Computed values

Q: What does r²SCAN give for ZrMnPt2 [I4/mmm]?
A: The number of electrons in occupied 4d states per Zr atom is 3.1, the occupied Zr 4d band center relative to the Fermi level is -3.24 eV, the number of electrons in occupied 3d states per Mn atom is 5.4, the occupied Mn 3d band center relative to the Fermi level is -3.55 eV, the number of electrons in occupied 5d states per Pt atom is 9.0 and the occupied Pt 5d band center relative to the Fermi level is -4.04 eV.

Q: What does r2SCAN+rVV10 give for rhombohedral Ti4ZrTe8 [R-3m, rhombohedral]?
A: The number of electrons in occupied 5p states per Te atom is 4.5 and the occupied Te 5p band center relative to the Fermi level is -3.29 eV.